Simulation summary

At the PBEsol level, Au7Ag2In2 (Immm) shows a theoretical band gap of 0.00 eV.

According to PBEsol, tetragonal ordered Hf0.75Zr0.25O2 (P-4m2, no. 115) (using the Hf3TiO8 cell parameters) has a theoretical band gap of 4.25 eV.

At the r2SCAN+D3(BJ)-ATM level, C8H4Cl2N2 (C2/c) (at 2 GPa) shows a theoretical band gap of 2.48 eV.

According to TASK, rhombohedral La2Te2S (R-3m, no. 166) (-3% (0001) biaxial strain) has a theoretical band gap of 1.67 eV.